DFT (PBEsol) run on GeBi2Te4, neutral Bi on the Te site (next to 3 Ge) in a sheet, under +1% of biaxial strain in its plane, 28-atom cell, from the pure elements finished: formation energy E_f = 0.94 eV
r2SCAN+D3(BJ) run on orthorhombic zirconium pentatelluride (ZrTe5) (Cmcm, orthorhombic), neutral Zr interstitial, 36-atom cell finished: largest host-atom relaxation distance = 0.425 angstrom
SevenNet-0 (machine-learned potential) run on tetragonal In2GaP3 (I-4m2, tetragonal) finished: ΔE_f = -0.27 eV per atom
DFT-LDA run on cubic nickel ditelluride (NiTe2) (Pa-3, cubic), neutral Te-site vacancy, 24-atom cell finished: computed HOMO-LUMO gap = 0.000 eV
DFT (PBEsol) run on MnAuZn2 (P4/mmm), (110) surface, 3.9 Å film finished: net spin moment = 0.94 μB/atom
r2SCAN+rVV10 run on MgO (Fm-3m), (110) surface, 13.4 Å film finished: ionization energy = 4.87 eV; vs measured: MgO (Fm-3m): ionisation energy 9.1 eV (UPS)
DFT-LDA run on orthorhombic AuSn4 (Ccce, orthorhombic), (110) facet, 8.5 Å film finished: workfunction = 4.35 eV
HSE06@PBE run on CdZnSSe (P3m1), (11-20) surface, 4.1 Å film finished: CBM depth below vacuum = 3.37 eV
DFT (PBEsol) run on hexagonal Re3As2S3 (P-62m, hexagonal), neutral S on the Re site, 24-atom cell, from the pure elements finished: formation energy E_f = 0.59 eV
HSE06 hybrid DFT run on cubic RbKZn2F6 (Fm-3m, cubic) (remark: doubtful: it includes the strain energy of another functional's geometry) finished: ΔE_mix vs. Pm-3m KZnF3 and Pm-3m RbZnF3 = 1.376 meV atom⁻¹
PET-OMAD-S (machine-learned potential) run on tetragonal LaPd2Sb2 (P4/nmm, tetragonal), (100) facet, 9.3 Å film finished: surface energy = 0.73 J/m2
DFT (PBE) run on orthorhombic Zr4CN3 (Pmmm, orthorhombic), B at the C position, 1 in 4 finished: density of electronic states g(E) within roughly 0.4 eV on either side of the Fermi level = 0.307 states/eV per atom